Simulation summary

With r2SCAN with semicore states, we obtain for an O atom (bonded to 3 Ga at 1.85 to 2.02 Å) in amorphous InGaZnO4 of low density (5.53 g/cm³) (defect-free, quenched sample 8) (remark: such values missed their lab check; a learned potential made the glass) a quadrupole coupling C_Q of ¹⁷O of 5.42 MHz.